DFT results

At the r2SCAN+rVV10 level, Hf(MeCp)2Me(OMe) adsorbed on Si(100)-(2×1), with one Cl on each dimer atom (coverage 0.42 per nm², reacted: split into HfC13H17OCl (with Cl from the surface, unbound) and CH3 (on Si), 1 Hf-C bond opened) (remark: not checked against measurements; other products may be lower) shows a reaction energy for chemisorption from the gas, with reaction at the surface (negative = exothermic) of -1.88 eV.
According to r2SCAN+rVV10, HCOOH adsorbed on bare TiN(100) (coverage 0.86 per nm², reacted: split into CHO2 (on Ti) and H (on N), 1 O-H bond opened) (remark: this method missed its lab check; other products may be lower) has a reaction energy for chemisorption from the gas, with reaction at the surface (negative = exothermic) of -1.88 eV.
According to r2SCAN+rVV10, acetylacetone (enol) adsorbed on α-cristobalite SiO2(101) with 4.9 Si-CH3 per nm² (coverage 0.61 per nm², reacted: C6H11O2 (with CH3 from the surface, on Si), 1 O-H bond opened and 1 O-H bond formed) (remark: not checked against measurements; other products may be lower) has a reaction energy for chemisorption from the gas, with reaction at the surface (negative = exothermic) of -0.83 eV.
According to r2SCAN+rVV10, TaCl5 adsorbed on bare C54-TiSi2(001) (coverage 0.64 per nm², reacted: split into TaCl4 (on Si and Ti) and Cl (on Ti), 1 Ta-Cl bond opened) (remark: not checked against measurements; the thin slab distorts; the surface is metastable, as it has a lower form; other products may be lower) has a reaction energy for chemisorption from the gas, with reaction at the surface (negative = exothermic) of -5.79 eV.